SevenNet-0 (machine-learned potential) gives AsGaCl6 (space group #148) a volume of 25.0 Å³/atom.